{"compound": "ScAlO3 (scandium aluminate)", "space_group": "Pm-3m, no. 221", "method": "SevenNet-l3i5 (machine-learned potential)", "Poisson's ratio (Hill average)": 0.282, "longitudinal speed of sound in a polycrystal [km/s]": 9.463, "transverse speed of sound in a polycrystal [km/s]": 5.216, "elastic Debye temperature [K]": 811.2, "experiment": "ScAlO3 (perovskite, Pnma): longitudinal speed of sound = 10.08 km/s (isotropic aggregate value), transverse speed of sound = 5.72 km/s (isotropic aggregate)"}
{"compound": "Fe-Cu-Ni compound FeCuNi2", "space_group": "P2/m, no. 10", "method": "EAM (force field)", "elastic Debye temperature [K]": 404.1}
{"compound": "Co-Pt-Ni compound CoPtNi", "space_group": "P3m1, no. 156", "method": "DFT (PBEsol)", "density of states within about 0.4 eV of the Fermi level [states/eV per atom]": 1.175, "spin polarisation near the Fermi level [%]": -63.68, "largest spin moment on one atom [μB]": 1.859}
{"compound": "Zn4Se2TeS", "space_group": "Pm, no. 6", "system": "1/1 SL", "method": "Stillinger-Weber (force field)", "volume [Å³/atom]": 23.6}
{"compound": "zirconium tin sulfide ZrSnS4", "space_group": "C2/m, no. 12", "method": "r²SCAN+D3(BJ)", "mean distance from S to its 3 nearest neighbours [Å]": 2.574}
{"compound": "Mn2FeCoPt2Ni2", "space_group": "P4mm, no. 99", "system": "2/2 SL", "method": "DFT (PBE)", "magnetic moment [μB/atom]": 1.71}
{"compound": "MoGeSi", "space_group": "I4mm, no. 107", "method": "SevenNet-l3i5 (machine-learned potential)", "shear modulus (Hill average) [GPa]": 84.82, "Young's modulus (Hill average) [GPa]": 223.1, "elastic constant C11 [GPa]": 276.8, "elastic constant C12 [GPa]": 211.2, "elastic constant C13 [GPa]": 104.9, "elastic constant C33 [GPa]": 418.4}
{"compound": "Ru-Rh-Co compound RuRhCo2", "space_group": "P3m1, no. 156", "method": "DFT (PBE)", "magnetic moment [μB/atom]": 0.75}